Calculated properties

MS-PBEl gives Na3TeF (Pm-3m) a median energy of the optical transitions of 5.988 eV.
DFT (PBEsol) predicts that a titanium dopant on a phosphorus site (Ti(P)) in AgCu2PS4 (Pmn21) (site fraction 1/4) has a calculated widest gap near the Fermi level of 1.103 eV and a calculated gap between filled and empty levels of 0.000 eV.
r2SCAN meta-GGA gives a neutral missing sodium atom (V(Na)) in Rb2NaP (P63/mmc) (32-atom supercell) a calculated widest gap near the Fermi level of 0.484 eV and a calculated gap between filled and empty levels of 0.000 eV.
rev-vdW-DF2 predicts that Zr2SSe3 (Pmn21) (remark: doubtful: it includes the strain energy of another functional's geometry) has a formation energy of -1.46 eV/atom.